{"compound": "tetragonal lanthanum bismuth aluminum oxide (LaBiAl2O6)", "space_group": "I-42m", "system": "uniaxial strain ∥ [100]: +1.5%, transverse dimensions constant", "method": "PET-OMat-S (machine-learned potential)", "energy difference ΔE with respect to the unstrained lattice [meV per atom]": 2.469, "uniaxial stress (tension positive) [GPa]": 4.660}